## LaCuMgSe3 (P21/m, No. 11), hole carriers
r2SCAN with spin–orbit coupling results
remark: The undoped crystal's own electrons and holes change the coefficient by 10 μV/K or more up to 10¹⁸ per cm³ at 900 K, and the second set's often at heavier doping and lower temperature too. Those values hang on the gap, and on giving electrons and holes the same relaxation time. r2SCAN usually makes a gap too narrow. HSE06 gives these bands a gap of 1.49 eV
maximum PF/τ at 300 K: 9.1 ×10¹⁰ W/(m K² s)
maximum PF/τ at 600 K: 15 ×10¹⁰ W/(m K² s)
maximum PF/τ at 900 K: 19 ×10¹⁰ W/(m K² s)